BEEF-vdW run on Mg3RuRh2Sn3 (P-62m) finished: electronic density of states near the Fermi level (within about 0.4 eV) = 0.495 states/eV per atom
r2SCAN meta-GGA run on CoV3Ta2 (R-3m, #166), neutral nitrogen in an interstitial position, 24-atom cell finished: electronic density of states near the Fermi level (within about 0.4 eV) = 0.955 states/eV per atom
HSE06 hybrid DFT run on AlNb8 (Fmmm, #69) finished: electronic density of states near the Fermi level (within about 0.4 eV) = 0.831 states/eV per atom
HISS run on Ir4YCa (F-43m, #216), strontium-for-yttrium substitution, 1 in 4 finished: electronic density of states near the Fermi level (within about 0.4 eV) = 0.542 states/eV per atom
HISS run on AgCu2Au2Ni4 (Cm, #8) finished: electronic density of states near the Fermi level (within about 0.4 eV) = 0.223 states/eV per atom, spin polarization near the Fermi level = -7.83 %, maximum local spin moment = 0.976 μB
HSE06 hybrid DFT run on MoNb4HfN6 (R3, #146), carbon-for-nitrogen substitution (site 1 of 2), 8.33% C finished: electronic density of states near the Fermi level (within about 0.4 eV) = 0.186 states/eV per atom
GGA-PBEsol run on NiMnSrAs2 (I-4m2, #119) finished: electronic density of states near the Fermi level (within about 0.4 eV) = 0.700 states/eV per atom, spin polarization near the Fermi level = 14.07 %, maximum local spin moment = 2.824 μB
GGA-PBEsol run on CuAgPS4 (I-4, #82), germanium-for-phosphorus substitution, 1 in 5 finished: electronic density of states near the Fermi level (within about 0.4 eV) = 0.601 states/eV per atom
r²SCAN+SOC run on Ti2ZrScP2 (I4mm, #107), chlorine-for-phosphorus substitution (next to 4 Sc, 4 Ti and 1 Zr), 1 in 10 finished: electronic density of states near the Fermi level (within about 0.4 eV) = 0.615 states/eV per atom
HSE06 hybrid DFT run on Pt3B2 (R-3c, #167) finished: electronic density of states near the Fermi level (within about 0.4 eV) = 0.105 states/eV per atom
r2SCAN meta-GGA run on Ta2ScSr3O9 (P-3m1, #164), neutral antisite scandium on the strontium sublattice (site 2 of 2), 30-atom cell finished: electronic density of states near the Fermi level (within about 0.4 eV) = 0.174 states/eV per atom
HSE06 hybrid DFT run on Ba2Pd6SnSb (C2/m) finished: electronic density of states near the Fermi level (within about 0.4 eV) = 0.343 states/eV per atom
BEEF-vdW run on Mg14AlSn (P312), neutral Mg vacancy (next to 1 Al, 10 Mg and 1 Sn), 48-atom cell finished: electronic density of states near the Fermi level (within about 0.4 eV) = 0.447 states/eV per atom
GGA-PBEsol run on Sn8GaTlZn6Ba4 (I-42m, #121) finished: electronic density of states near the Fermi level (within about 0.4 eV) = 0.279 states/eV per atom, maximum zone-centre vibrational frequency of the computational cell = 189.2 cm^-1, mixing enthalpy with respect to P-4m2 Ba2Zn3GaSn4 and P-4m2 Ba2Zn3TlSn4 = -1.765 meV/atom
OFR2 run on Au17FeTi9 (I4mm, #107) finished: electronic density of states near the Fermi level (within about 0.4 eV) = 0.543 states/eV per atom
HSE06 hybrid DFT run on CuInSbS4 (Imma) finished: electronic density of states near the Fermi level (within about 0.4 eV) = 0.242 states/eV per atom
r²SCAN+SOC run on W6NbTa (P4/mmm, #123), hafnium-for-tantalum substitution, 1 in 4 finished: electronic density of states near the Fermi level (within about 0.4 eV) = 0.404 states/eV per atom
r2SCAN meta-GGA run on GeSi7 (C2/m, #12) finished: electronic density of states near the Fermi level (within about 0.4 eV) = 0.426 states/eV per atom
HSE06 hybrid DFT run on Sr2Ag5Ga3 (P-4m2), neutral Sr vacancy, 30-atom cell finished: electronic density of states near the Fermi level (within about 0.4 eV) = 0.303 states/eV per atom
r²SCAN+rVV10 run on Ti5Ni7 (P-3m1), Pd substituting for Ni (12-fold site), 1 in 21 finished: electronic density of states near the Fermi level (within about 0.4 eV) = 1.163 states/eV per atom
r²SCAN+D3(BJ)-ATM run on Sn3Y4La2O2 (I4/mmm, #139), neutral oxygen monovacancy, 33-atom cell (remark: doubtful: the average over energy may be far from the value at the Fermi level itself, and can even change the other way) finished: electronic density of states near the Fermi level (within about 0.4 eV) = 0.591 states/eV per atom
r²SCAN+SOC run on Ru5Mo (Amm2, #38) finished: electronic density of states near the Fermi level (within about 0.4 eV) = 0.841 states/eV per atom
SOGGA run on NiCo4Fe5 (P4/m, #83), neutral iron monovacancy (next to 8 Co), 30-atom cell finished: electronic density of states near the Fermi level (within about 0.4 eV) = 0.847 states/eV per atom, spin polarization near the Fermi level = -59.95 %, net spin magnetisation per cell = 60.68 μB, maximum local spin moment = 2.714 μB
r²SCAN+rVV10 run on GaNiZr4 (I422, #97), neutral nickel monovacancy, 24-atom cell finished: electronic density of states near the Fermi level (within about 0.4 eV) = 1.030 states/eV per atom